DFT results

r2SCAN+U gives Sr₇LaMn₈Se₈O₄₈ (P1, #1) an enthalpy of formation of -1.85 eV atom⁻¹.
r2SCAN+rVV10 predicts that CsNb₃Sb₅ (P6/mmm, #191) has an enthalpy of formation of -0.37 eV atom⁻¹.
DFT (r2SCAN) predicts that Pt₂CuSn₄ (R3̄m, #166) has an enthalpy of formation of -0.36 eV atom⁻¹.
r2SCAN+rVV10 predicts that PtTiS4 (P3m1) has an enthalpy of formation of -0.97 eV atom⁻¹.
DFT (r2SCAN) predicts that perovskite SrBiO₃ has an enthalpy of formation of -2.00 eV atom⁻¹.
DFT (r2SCAN) predicts that ZnAl₂TiN₄ (Pc, #7) has an enthalpy of formation of -1.33 eV atom⁻¹.
r2SCAN+rVV10 gives CsPa₃O₂N₄ (P3̄m1, #164) an enthalpy of formation of -2.37 eV atom⁻¹.
r2SCAN+rVV10 gives Ba₅Sb₂P (C2/c, #15) an enthalpy of formation of -1.20 eV atom⁻¹.
DFT (r2SCAN) predicts that KB₄CN₃ (P6̄m2, #187) has an enthalpy of formation of -0.99 eV atom⁻¹.
DFT (r2SCAN) gives rock-salt ThC (Fm3̄m, #225) an enthalpy of formation of -0.41 eV atom⁻¹. In experiments on it, the formation enthalpy is -0.6509 eV/atom (298 K).
r2SCAN+rVV10 gives YbTe (Fm3̄m, #225) an enthalpy of formation of -1.84 eV atom⁻¹.
DFT (r2SCAN) gives BiAuTe (P2₁3, #198) an enthalpy of formation of -0.08 eV atom⁻¹.
DFT (r2SCAN) predicts that MgNb₃O₆ (P6̄2m, #189) has an enthalpy of formation of -2.70 eV atom⁻¹.
DFT (r2SCAN) gives Sr₂V₂AsO₃ (P4/nmm, #129) an enthalpy of formation of -2.30 eV atom⁻¹.
DFT (r2SCAN) predicts that Sc₈ThGe₂S₈ (Cmcm, #63) has an enthalpy of formation of -1.90 eV atom⁻¹.
DFT (r2SCAN) gives Ti4NbC4 (I4/m) an enthalpy of formation of -0.88 eV atom⁻¹.
hybrid DFT (HSE06) predicts that Li₃Ba₅Ag₂Te₅F₅ (P4̄, #81) has an enthalpy of formation of -2.37 eV atom⁻¹.
DFT (r2SCAN) gives LaIr₆GeAs₃ (P6̄m2, #187) an enthalpy of formation of -0.44 eV atom⁻¹.
r2SCAN+rVV10 predicts that KY₂Ge₂Te₂ (R3̄m, #166) has an enthalpy of formation of -1.17 eV atom⁻¹.
DFT (r2SCAN) gives RbMnZnAs2 (I-4m2) an enthalpy of formation of -0.55 eV atom⁻¹.
DFT (r2SCAN) predicts that Pb2WO5 (C2/m) has an enthalpy of formation of -1.87 eV atom⁻¹.
DFT (r2SCAN) predicts that Sc₃Hf₂N₄ (C2/m, #12) has an enthalpy of formation of -1.88 eV atom⁻¹.
DFT (r2SCAN) predicts that ZnTa₂₇WSi₈N₄₀ (P6̄m2, #187) has an enthalpy of formation of -1.23 eV atom⁻¹.
r2SCAN+rVV10 predicts that RbGaC₉Te₂ (P2₁/c, #14) has an enthalpy of formation of -0.22 eV atom⁻¹.